Simulation summary

Task: estimate the DFT (r2SCAN) result for Ni₇CoSi₈ (P1̄).
Answer: largest phonon frequency in the Brillouin zone 423 cm^-1, average phonon wavenumber 267 cm^-1, first-moment Debye temperature 513 K, widest phononic band gap 0 cm^-1, zero-point energy (ZPE) 49.7 meV per atom and cv at 298 K 0.495 J/g·K

Q: What does r2SCAN+U give for FeCaO₂ (P4̄2₁m)?
A: The largest phonon frequency in the Brillouin zone is 651 cm^-1, the average phonon wavenumber is 296 cm^-1, the first-moment Debye temperature is 569 K, the widest phononic band gap is 0 cm^-1, the zero-point energy (ZPE) is 55.1 meV per atom and the cv at 298 K is 0.647 J/g·K.

Q: What does r2SCAN+U give for Ni₃TeO₈ (P2) (remark: may be too low, without LO-TO splitting)?
A: The largest phonon frequency in the Brillouin zone is 727 cm^-1.

Q: What does DFT (r2SCAN) give for Zr₂Te (Pnma)?
A: The largest phonon frequency in the Brillouin zone is 233 cm^-1, the average phonon wavenumber is 147 cm^-1, the first-moment Debye temperature is 282 K, the widest phononic band gap is 0 cm^-1, the zero-point energy (ZPE) is 27.3 meV per atom and the cv at 298 K is 0.231 J/g·K.

Task: estimate the r2SCAN+rVV10 result for GaRbS₂ (C2/c).
Answer: largest phonon frequency in the Brillouin zone 398 cm^-1, highest zone-centre LO frequency 398 cm^-1, average phonon wavenumber 185 cm^-1, first-moment Debye temperature 354 K, widest phononic band gap 80 cm^-1 and zero-point energy (ZPE) 34.3 meV per atom

Q: What does r2SCAN+rVV10 give for ZrHf₂S₆ (C2/m)?
A: The largest phonon frequency in the Brillouin zone is 345 cm^-1, the highest zone-centre LO frequency is 344 cm^-1, the average phonon wavenumber is 215 cm^-1, the first-moment Debye temperature is 412 K, the widest phononic band gap is 0 cm^-1 and the zero-point energy (ZPE) is 40.0 meV per atom.

Task: estimate the DFT (r2SCAN) result for D019 MoCo3 (P63/mmc).
Answer: largest phonon frequency in the Brillouin zone 301 cm^-1, average phonon wavenumber 210 cm^-1, first-moment Debye temperature 402 K, widest phononic band gap 0 cm^-1, zero-point energy (ZPE) 39.0 meV per atom and cv at 298 K 0.335 J/g·K

Q: What does r2SCAN+rVV10 give for Ca₂GeBr₆ (P3̄1m)?
A: The largest phonon frequency in the Brillouin zone is 253 cm^-1, the highest zone-centre LO frequency is 245 cm^-1, the average phonon wavenumber is 116 cm^-1, the first-moment Debye temperature is 222 K, the widest phononic band gap is 20 cm^-1 and the zero-point energy (ZPE) is 21.6 meV per atom.

Task: estimate the DFT (r2SCAN) result for BaMg2Si2 (I4/mmm).
Answer: largest phonon frequency in the Brillouin zone 360 cm^-1, average phonon wavenumber 197 cm^-1, first-moment Debye temperature 378 K, widest phononic band gap 31 cm^-1, zero-point energy (ZPE) 36.7 meV per atom and cv at 298 K 0.473 J/g·K

Q: What does DFT (r2SCAN) give for Cu₂O₃ (copper sesquioxide) (R3̄c)?
A: The largest phonon frequency in the Brillouin zone is 593 cm^-1, the average phonon wavenumber is 366 cm^-1, the first-moment Debye temperature is 702 K, the widest phononic band gap is 0 cm^-1, the zero-point energy (ZPE) is 68.0 meV per atom and the cv at 298 K is 0.544 J/g·K.

Task: estimate the r2SCAN+rVV10 result for HgPb₂O₂Cl₂ (C2/m).
Answer: largest phonon frequency in the Brillouin zone 605 cm^-1, highest zone-centre LO frequency 603 cm^-1, average phonon wavenumber 177 cm^-1, first-moment Debye temperature 339 K, widest phononic band gap 87 cm^-1 and zero-point energy (ZPE) 32.9 meV per atom

Q: What does DFT (r2SCAN) give for Hf2Pt2InBi (I-42d)?
A: The largest phonon frequency in the Brillouin zone is 182 cm^-1, the average phonon wavenumber is 124 cm^-1, the first-moment Debye temperature is 238 K, the widest phononic band gap is 0 cm^-1, the zero-point energy (ZPE) is 23.1 meV per atom and the cv at 298 K is 0.135 J/g·K.